First-principles data

compound	case	theory	remark	result
Cl-Si(100)(2×1) with one Si-Cl bond on each dimer atom	one impact of a neutral 25 eV Cl atom, normal incidence aimed 1.91 Å from one Si and 0.14 Å from another, these lying 1.2 Å and 2.5 Å below the top respectively, slab at 0 K, host's highest atom as depth zero with negative values above it	r2SCAN molecular dynamics	the slab is thin for this impact; one trajectory, not a mean	depth of the projectile (at 33.3 fs) -0.77 Å; depth of the projectile (at 38.6 fs) -0.14 Å; depth of the projectile (at 51.7 fs) 1.18 Å; depth of the projectile (at 90.5 fs) 1.75 Å; depth of the projectile (at 257.4 fs) 2.57 Å; depth of the projectile (at 383.4 fs) 1.98 Å
amorphous SiO₂ with surface densities of 2.1 OSi(CH3)3 per nm² and 2.1 OH per nm²	one impact of a neutral 50 eV Ar atom, θ_i = 0°, b = 1.65 Å from H at +1.5 Å and 0.92 Å from O at −1.2 Å relative to the top, T_slab = 0 K, at max force on the projectile	r2SCAN molecular dynamics	the slab is thin for this impact; one trajectory, not a mean; a learned potential made the glass	depth of the projectile (below the host's highest atom, negative above it) 0.37 Å
restructured a-Si₃N₄ with NH₂ and NH	one impact of a neutral 35 eV Ar atom, normal incidence, impact parameters 1.12 Å to N (4.2 Å deep) and 0.41 Å to Si (5.2 Å deep), slab at 0 K, depth measured from the topmost host atom, positive inward	r2SCAN molecular dynamics	one trajectory, not a mean; a learned potential made the glass	depth of the projectile (at 31.5 fs) 2.84 Å; depth of the projectile (at 37.6 fs) 3.46 Å; depth of the projectile (at 43.1 fs) 3.89 Å; depth of the projectile (at 71.3 fs) 4.29 Å; depth of the projectile (at 126.8 fs) 3.35 Å; depth of the projectile (at 190.9 fs) 1.60 Å